Computed values

Calculations on a NiLa₂Sb(010) slab (Pnma, no. 62) (4.5 Å thin film) with DFT-PBEsol yield a density of states within about 0.2 eV of the Fermi level of 1.255 states/eV per atom. Calculations on a CuAg₈(0001) slab (R-3, no. 148) (6.9 Å thin film) with r2SCAN+SOC (remark: doubtful) yield a density of states within about 0.2 eV of the Fermi level of 0.259 states/eV per atom.